Simulation summary

## ScCo<sub>2</sub>Ga<sub>2</sub> (space group No. 139)
PBEsol+DMFT results
largest paramagnetic-state d-shell local moment at long times: 0.151 μ_B
max. instantaneous d moment: 1.426 μ_B
quasi-particle mass in units of the bare band mass: 1.298